DFT results

Q: What does PBE+U give for Ag6Mo10O33 [P-1] (remark: it relaxed far from the starting structure)?
A: The high-frequency relative permittivity is 4.85.

Task: estimate the revPBE result for BaY2ZnO5 [Pnma].
Answer: high-frequency relative permittivity 4.50

Task: estimate the r²SCAN result for BaNd2ZnO5 [I4/mcm].
Answer: high-frequency relative permittivity 4.42

Q: What does r²SCAN give for rock-salt SrS [Fm-3m] (on the r2SCAN+D4 structure)?
A: The high-frequency relative permittivity is 4.29.
Experimentally, SrS (Fm-3m) has an electronic permittivity of 4.4 (rock-salt).

Task: estimate the HSEsol result for strontium thiogallate [Fddd].
Answer: high-frequency relative permittivity 4.84

Task: estimate the PBE+D3 result for thortveitite-type manganese pyrophosphate (remark: D3 may have made this false).
Answer: high-frequency relative permittivity 3.47

Q: What does r2SCANh give for wulfenite (lead molybdate) [I4_1/a]?
A: The high-frequency relative permittivity is 4.67.

Q: What does RPBE give for cubic double perovskite barium magnesium tungstate?
A: The high-frequency relative permittivity is 4.44.